Computed values

1. Ti$_3$Au$_2$Ga$_3$ (Immm, no. 71): r2SCAN meta-GGA Drude plasma energy ħΩ_p 2.95 eV, RMS Fermi velocity 2.99 ×10⁵ m/s, ρ$_0$ × λ 18.6 ×10⁻¹⁶ Ω m², lowest plasma frequency ω$_p$ 2.42 eV, Drude plasma energy (maximum over directions) 3.51 eV, electrical resistivity times electron mean free path (ρ·λ) for transport along the best axis 14.9 ×10⁻¹⁶ Ω m²
2. La$_6$CuAu$_5$ (Immm, no. 71): r2SCAN meta-GGA Drude plasma energy ħΩ_p 4.79 eV, RMS Fermi velocity 5.65 ×10⁵ m/s, ρ$_0$ × λ 13.1 ×10⁻¹⁶ Ω m², lowest plasma frequency ω$_p$ 4.62 eV, Drude plasma energy (maximum over directions) 4.98 eV, electrical resistivity times electron mean free path (ρ·λ) for transport along the best axis 12.1 ×10⁻¹⁶ Ω m²
3. In$_2$Zr$_3$Te$_6$ (C2/m, no. 12): r²SCAN+rVV10 Drude plasma energy ħΩ_p 2.61 eV, RMS Fermi velocity 4.21 ×10⁵ m/s, ρ$_0$ × λ 30.9 ×10⁻¹⁶ Ω m², lowest plasma frequency ω$_p$ 1.05 eV, Drude plasma energy (maximum over directions) 3.11 eV, electrical resistivity times electron mean free path (ρ·λ) for transport along the best axis 21.7 ×10⁻¹⁶ Ω m²
4. FePd$_6$In (P4/mmm, no. 123): r2SCAN meta-GGA Drude plasma energy ħΩ_p 4.65 eV, RMS Fermi velocity 4.69 ×10⁵ m/s, ρ$_0$ × λ 13.3 ×10⁻¹⁶ Ω m², lowest plasma frequency ω$_p$ 4.44 eV, Drude plasma energy (maximum over directions) 4.76 eV, electrical resistivity times electron mean free path (ρ·λ) for transport along the best axis 12.7 ×10⁻¹⁶ Ω m²